Calculations on AlLaSn in P63/mmc with r2SCAN+SOC (remark: doubtful) yield a near-Fermi-level density of states (DOS, window half-width ≈ 0.2 eV) of 0.226 states/eV per atom.

Calculations on ordered Cs0.25K0.25Rb0.5LiTe in I4mm ((001) biaxial strain, ε = +1.5%) with PET-OMat-S (machine-learned potential) yield an E_strain of 1.435 meV per atom and a direction-averaged in-plane stress σ_ip (positive for tension) of 0.462 GPa.

Calculations on LaZrN2 in R-3m with r2SCAN yield a ρ_0λ within the basal plane of 13.58 10⁻¹⁶ Ω m² and an out-of-plane (c-axis) ρλ product of 13.62 10⁻¹⁶ Ω m².

With HSE06, we obtain for BaIrNiCu in R3m ((0001) biaxial strain, ε_∥ = +1.6%, ε_⊥ = 0) (remark: without LO-TO splitting) a maximum zone-center phonon frequency (no LO-TO splitting) of 218 cm-1.